DFT results

According to HSE06, a pair made of Zr-site Mg and Zr-site Ta (Mg_{Zr}–Ta_{Zr}) in baddeleyite (zirconium(IV) oxide) (charge -2, spin 1/2, about C1 symmetry, nucleus: Zr with 7 O at 2.07 to 2.26 Å, 3.47 Å from the atom with the most spin) (remark: not checked against measurements) has an e²qQ/h (⁹¹Zr) of -20.4 MHz and a η_EFG of 0.16.